crystal, symmetry, system, method, remark, result
Zr4Si2CN, P-3m1, -, HISS, -, density of electronic states g(E) within roughly 0.2 eV on either side of the Fermi level 0.294 states/eV per atom
cubic Ra2LaMoO6, "Fm-3m, cubic", "-1.5% biaxial strain in the (001) plane, other dimensions held", DFT-r2SCAN, -, density of electronic states g(E) within roughly 0.2 eV on either side of the Fermi level 0.395 states/eV per atom; elastic strain energy 7.916 meV per atom; half-trace of the in-plane stress tensor (compression negative) -5.393 GPa
orthorhombic Sn3Si6C, "Imm2, orthorhombic", at 4 GPa, vdW-DF2, -, density of electronic states g(E) within roughly 0.2 eV on either side of the Fermi level 0.133 states/eV per atom
tetragonal LaPdGe2Si, "I4mm, tetragonal", +2% biaxial strain in the (100) plane, DFT-r2SCAN, -, density of electronic states g(E) within roughly 0.2 eV on either side of the Fermi level 0.240 states/eV per atom; half-trace of the in-plane stress tensor (compression negative) 2.512 GPa
orthorhombic PdAl, "Pmmn, orthorhombic", -, v2-sregTM, -, density of electronic states g(E) within roughly 0.2 eV on either side of the Fermi level 0.467 states/eV per atom; Fermi-surface average of v_F 6.523 10⁵ m/s
ScYIr4, F-43m, -, DFT-PBEsol, -, density of electronic states g(E) within roughly 0.2 eV on either side of the Fermi level 0.705 states/eV per atom; arithmetic mean of the Voigt and Reuss shear moduli 98.17 GPa; Young's modulus (Voigt–Reuss–Hill average) 257.5 GPa; second-order elastic constant C11 324.5 GPa; second-order elastic constant C12 179.3 GPa; second-order elastic constant C44 120.1 GPa
cubic ZnNbCu4, "F-43m, cubic", on the lattice of MgNbCu4, vdW-DF-cx, -, density of electronic states g(E) within roughly 0.2 eV on either side of the Fermi level 0.880 states/eV per atom
orthorhombic Ag4ZnCuAl2, "Cmmm, orthorhombic", on the lattice of Pd4ZnCuAl2, vdW-DF-cx, -, density of electronic states g(E) within roughly 0.2 eV on either side of the Fermi level 0.222 states/eV per atom
V2Ni, Fmmm, -, MS1, -, density of electronic states g(E) within roughly 0.2 eV on either side of the Fermi level 0.955 states/eV per atom; Fermi-surface average of v_F 3.461 10⁵ m/s
CaRh2TlSi, I4mm, at 5 GPa, DFT (LDA), -, density of electronic states g(E) within roughly 0.2 eV on either side of the Fermi level 0.403 states/eV per atom
hexagonal CaRuAs, "P-6m2, hexagonal", -, DFT-HSE06, -, density of electronic states g(E) within roughly 0.2 eV on either side of the Fermi level 0.760 states/eV per atom
cubic V2MoRu, "Fm-3m, cubic", on the lattice of Nb2MoRu, WC, -, density of electronic states g(E) within roughly 0.2 eV on either side of the Fermi level 0.679 states/eV per atom
trigonal Sn2PtTe6, "P-3m1, trigonal", -, rVV10, doubtful, density of electronic states g(E) within roughly 0.2 eV on either side of the Fermi level 0.625 states/eV per atom
Rb2In2PbSn, P4mm, -, DFT-HSE06, doubtful, density of electronic states g(E) within roughly 0.2 eV on either side of the Fermi level 0.163 states/eV per atom
orthorhombic TaW2, "Cmmm, orthorhombic", -, DFT-HSE06, -, density of electronic states g(E) within roughly 0.2 eV on either side of the Fermi level 0.383 states/eV per atom
trigonal HfPt2Se4Te2, "P-3m1, trigonal", on the lattice of TiPt2Se4Te2, r2SCAN+rVV10, doubtful, density of electronic states g(E) within roughly 0.2 eV on either side of the Fermi level 0.258 states/eV per atom
hexagonal Sc3O, "P63/mcm, hexagonal", -, HSE12, -, density of electronic states g(E) within roughly 0.2 eV on either side of the Fermi level 0.475 states/eV per atom
orthorhombic HfVTi2N4, "Cmmm, orthorhombic", -, rSCAN, -, density of electronic states g(E) within roughly 0.2 eV on either side of the Fermi level 0.449 states/eV per atom
VCoSi, P63mc, -, TM, -, density of electronic states g(E) within roughly 0.2 eV on either side of the Fermi level 0.297 states/eV per atom
tetragonal Ag2Rh5, "I4/mmm, tetragonal", "+3% uniaxial strain along [001], other dimensions held", AM05, -, density of electronic states g(E) within roughly 0.2 eV on either side of the Fermi level 1.212 states/eV per atom
tetragonal Sr2BaIn, "P4mm, tetragonal", -, DFT-PBEsol, -, density of electronic states g(E) within roughly 0.2 eV on either side of the Fermi level 0.912 states/eV per atom; Fermi-surface average of v_F 2.755 10⁵ m/s; arithmetic mean of the Voigt and Reuss shear moduli 9.85 GPa; Young's modulus (Voigt–Reuss–Hill average) 24.65 GPa; second-order elastic constant C11 29.01 GPa; second-order elastic constant C12 9.57 GPa
cubic HfPd3, "Pm-3m, cubic", -, r2SCAN+SOC, -, density of electronic states g(E) within roughly 0.2 eV on either side of the Fermi level 0.198 states/eV per atom
tetragonal LaCo2B2, "I4/mmm, tetragonal", -, DFT (LDA), -, density of electronic states g(E) within roughly 0.2 eV on either side of the Fermi level 0.431 states/eV per atom
tetragonal TiNbCu2, "P4/mmm, tetragonal", on the lattice of TiNbZn2, DFT-r2SCAN, -, "density of electronic states g(E) within roughly 0.2 eV on either side of the Fermi level 1.095 states/eV per atom; Fermi-surface average of v_F 3.689 10⁵ m/s; directionally averaged bare plasma frequency 5.836 eV; Drude plasma frequency for light polarized in the basal plane 6.189 eV; bare c-axis plasma frequency ω_p,c 5.056 eV; direction-averaged ρλ 6.486 10⁻¹⁶ Ω m²"